Simulation summary

WC gives ordered Zn$_{0.25}$Cd$_{0.75}$Se (space group Amm2, orthorhombic) (remark: doubtful: it includes the strain energy of another functional's geometry) an excess enthalpy over a mechanical mixture of P42/mnm ZnSe and P42/mnm CdSe of 11.90 meV atom⁻¹.
AM05 predicts that ZnCdSe2 (space group Pmn21) (remark: doubtful: it includes the strain energy of another functional's geometry) has an excess enthalpy over a mechanical mixture of P42/mnm ZnSe and P42/mnm CdSe of 20.64 meV atom⁻¹.
PET-MAD-S 1.6 (machine-learned potential) predicts that ordered Zn$_{0.75}$Cd$_{0.25}$Se (space group Amm2, orthorhombic) has an excess enthalpy over a mechanical mixture of P42/mnm ZnSe and P42/mnm CdSe of 15.05 meV atom⁻¹.